Simulation summary

Within HSE06, SnCs2Cl2I2 (100) [I4/mmm, tetragonal] (5.5 Å film) is found to have an electron affinity of 2.10 eV. The (11-20) surface of Mg2Zn3Se2Te3 [R3m] (8.5 Å film) was studied in HSE06, where its electron affinity equals 3.26 eV. SnPb2S3 (010) [Pmmn, orthorhombic] (12.4 Å film) was studied in r2SCAN, where its electron affinity equals 2.90 eV. AlGa2P2Sb (010) [Cm, monoclinic] (6.0 Å film) was studied in LDA, where its electron affinity equals 5.05 eV. Ga2NP (110) [Pmc21, orthorhombic] (9.1 Å film) was studied in HSE06, where its electron affinity equals 3.60 eV. Within r2SCAN+D3(BJ), Mo2BaF8 (010) [Immm, orthorhombic] (4.2 Å film) (remark: not the ground state) is found to have an electron affinity of 3.30 eV. The (110) surface of In2GeTe [I-42d] (4.5 Å film) was studied in HSE06, where its electron affinity equals 3.52 eV. The (101) surface of HfGeO4 [I41/a] (8.8 Å film) was studied in PBEsol, where its electron affinity equals 2.93 eV. Within PBEsol, CrSc2H6 (111) [Fm-3m, cubic] (3.7 Å film) is found to have an electron affinity of 2.39 eV. Within HSE06+D3, a two-dimensional crystal of Pb2KC2O6F [P63/mmc, hexagonal] (1 layer) is found to have an electron affinity of 1.63 eV. Within r2SCAN+D4, the (001) surface of LiBa2AlS4 [P21/m] (15.6 Å film) is found to have an electron affinity of 1.44 eV. The (001) surface of LaTiO3 (lanthanum titanium trioxide) [C2/m, monoclinic] (11.7 Å film) was studied in HISS+SOC, where its electron affinity equals 2.56 eV.